Simulation summary

crystal & functional & remark & single-path rate of adatom descent at the step via the hopping mechanism at 25 °C [s⁻¹] & single-path rate of adatom descent at the step via the hopping mechanism at 100 °C [s⁻¹] & single-path rate of adatom descent at the step via the hopping mechanism at 250 °C [s⁻¹] & single-path rate of adatom descent at the step via the hopping mechanism at 400 °C [s⁻¹] \\
\hline
single Ti atom adsorbed at a close-packed step of Ag(100) & transition-state theory on RPBE with r²SCAN+rVV10's prefactor & the same calculation in r2SCAN+rVV10 missed its lab check on barriers; the adatom is metastable, as it's lower once it enters or rearranges the surface & 0.071 & 44 & 66000 & 3.8e+06 \\